Calculated properties

Formula; Symmetry; Method; Result
Sr3LaNi2O8 (strontium lanthanum nickel oxide); Amm2; HSE06 hybrid DFT; calculated VBM–CBM gap 0.00 eV
LiAmSe2 (lithium americium selenide); R-3m; r2SCAN meta-GGA; "real part of the dielectric function at 633 nm 6.1; ε″(633 nm) 3.4"
Hf3Ni2Cu3 intermetallic; P-62m; r2SCAN meta-GGA; "Vzz(Hf) 15.6 ×10²¹ V/m²; electric field gradient asymmetry η at the hafnium nucleus 0.45; absolute value of eQV_zz/h at the hafnium nucleus 1274 MHz; highest NQR transition frequency for Hf 267 MHz; Vzz(Ni) 6.01 ×10²¹ V/m²; electric field gradient asymmetry η at the nickel nucleus 0.00"
ZnPbP14; Pnma; r2SCAN meta-GGA; "electron effective mass mn* (density of states) 3.9 m_e; effective density of states for electrons at room temperature 1.9e+20 per cm³; gap to the next-higher conduction band 0.00 eV; hole effective mass 1.1 m_e; density-of-states mass md* for holes 1.1 m_e; NV (300 K) 3.1e+19 per cm³"
HfNi15Al4 intermetallic; P4/mmm; r2SCAN meta-GGA; "(ρλ)_max (worst transport axis) 38.2 ×10⁻¹⁶ Ω m²; current spin polarisation P 3 %"
ZnGa5Bi intermetallic; P4/mmm; r2SCAN meta-GGA; "width of the hyperbolic frequency range 0.00 eV; average interband ε₂ between 800 and 2500 nm 95"
LiMoSiO4; Cmcm; r2SCAN+U; "hole effective mass along the b axis 2.6 m_e; mh* along a 3.8 m_e; hole effective mass along [001] 6.4 m_e"
Ho3Ir2Ge3 (holmium iridium germanide); Cmcm; r2SCAN meta-GGA; N(EF) with SOC 0.35 per eV per atom
MoMnCo2 intermetallic; Fm-3m; r2SCAN meta-GGA; "reflectivity for light of wavelength 450 nm 66 %; reflectivity for light of wavelength 550 nm 59 %; reflectivity for light of wavelength 633 nm 62 %; reflectivity for light of wavelength 650 nm 61 %"
Ca2AgAu4Zn3 intermetallic; P-4m2; r2SCAN meta-GGA; "free-carrier plasma energy without interband screening 5.34 eV; smallest principal value of unscreened ħω_p 4.79 eV; lowest-energy plasmon 8.15 eV; −ε1/ε2 at 633 nm 1.8; solar absorptance of an opaque sample 22 %; visible light transmittance of a 10 nm film 38 %"
InSn2GeTe4; P2/m; r2SCAN+rVV10; "Ge 4s orbital occupancy per atom 1.9; normalized first moment of the occupied Ge 4s projected density of states about EF -7.67 eV; Ge 4p orbital occupancy per atom 2.1; Te 5s orbital occupancy per atom 1.7; normalized first moment of the occupied Te 5s projected density of states about EF -11.60 eV; Te 5p orbital occupancy per atom 4.2"
UBrClF; R3m; r2SCAN+rVV10; largest sphere-integrated spin magnetic moment 2.49 μ_B
LiYbBi; P63mc; r2SCAN+rVV10; Fermi-level density of states 0.23 per eV per atom
KBBr3; P21/c; r2SCAN+rVV10 shifted to the HSE06 gap; "direct absorption edge (α = 1 μm⁻¹) 5.70 eV; calculated absorption onset energy minus bandgap 0.15 eV; direct absorption edge (α = 10 μm⁻¹) 5.86 eV; direct absorption coefficient at 589 nm 0.00 per μm; η_max of an ideal 0.5 μm thick solar cell (direct transitions only) 0.0 %"
GaGeO3; P-31m; r2SCAN meta-GGA; "in-plane (ab) hole effective mass 1.9 m_e; hole effective mass along [001] 0.46 m_e"
FrRbAg2Te2 (francium rubidium silver telluride); P-3m1; r2SCAN+rVV10 shifted to the HSE06 gap; "refractive index at 589 nm (E ⊥ c) 3.03; refractive index along the c axis at 589 nm 2.26"